With DFT (PBEsol), we obtain for monoclinic Ga5Al3N5As3 in #6 a density of states within about 0.4 eV of the Fermi level of 0.202 states/eV per atom.
With DFT-LDA, we obtain for tetragonal Os2Rh5Cu in #139 a density of states within about 0.4 eV of the Fermi level of 1.290 states/eV per atom.
Calculations on orthorhombic MgAgZn2Te4 in #40 with SOGGA yield a density of states within about 0.4 eV of the Fermi level of 0.373 states/eV per atom.
Calculations on trigonal Ta2Sn3Te10 in #164 with DFT-LDA yield a density of states within about 0.4 eV of the Fermi level of 0.582 states/eV per atom.
Calculations on SnTa3Se6Te2 in P3m1 (at 4.5 GPa) with rev-vdW-DF2 yield a density of states within about 0.4 eV of the Fermi level of 0.511 states/eV per atom.
Calculations on trigonal WMoSi4C6 in #156 with r2SCAN meta-GGA yield a density of states within about 0.4 eV of the Fermi level of 0.293 states/eV per atom.
Calculations on trigonal CrV2MoN4 in #156 (P3m1 chemical order, 4% hetero-pairs) with r2SCAN meta-GGA yield a density of states within about 0.4 eV of the Fermi level of 0.429 states/eV per atom and an energy relative to the P3m1 order with 9% unlike pairs of -26.19 meV/atom.
With SCAN, we obtain for tetragonal Ti6NbWFe4 in #139 a density of states within about 0.4 eV of the Fermi level of 0.596 states/eV per atom.
Calculations on HfMn3Ga8 in P3m1 (at 3 GPa) with DFT (PBEsol) yield a density of states within about 0.4 eV of the Fermi level of 0.457 states/eV per atom, a spin polarisation near the Fermi level of 3.78 % and a largest spin moment on one atom of 3.162 μB.
Calculations on rhombohedral MgCd2Sn2Se5 in #160 (R3m chemical order, 20% hetero-pairs) with DFT (PBEsol) yield a density of states within about 0.4 eV of the Fermi level of 0.084 states/eV per atom.
With HISS, we obtain for tetragonal Nb2FeNi9 in #123 a density of states within about 0.4 eV of the Fermi level of 0.452 states/eV per atom, a spin polarisation near the Fermi level of 4.77 % and a largest spin moment on one atom of 3.617 μB.
Calculations on ZrTaCSn in P3m1 (P3m1 order with 33% unlike pairs) with r2SCAN meta-GGA yield a density of states within about 0.4 eV of the Fermi level of 0.466 states/eV per atom.
Calculations on Heusler HfCo2Ga with DFT-LDA yield a density of states within about 0.4 eV of the Fermi level of 0.759 states/eV per atom and a largest spin moment on one atom of 0.000 μB.
Calculations on monoclinic Ag4Ga4SeSTe6 in #6 (fixed In4Ga4SeSTe6 cell) with DFT (PBEsol) yield a density of states within about 0.4 eV of the Fermi level of 0.318 states/eV per atom.
With PBEsol+SOC, we obtain for tetragonal U2RuGa8 in #123 (ε_[001] = +1.6%, uniaxial) (remark: not the ground state; doubtful) a density of states within about 0.4 eV of the Fermi level of 1.170 states/eV per atom, a largest spin moment on one atom of 1.049 μB and a largest orbital moment on one atom, in size of 1.217 μB.
With r2SCAN meta-GGA, we obtain for TiW2AlC2 in P63/mmc (+3% biaxial strain in the (0001) plane) a density of states within about 0.4 eV of the Fermi level of 0.436 states/eV per atom, an energy relative to the unstrained cell of 30.95 meV/atom and a mean in-plane stress, positive in tension of 12.82 GPa.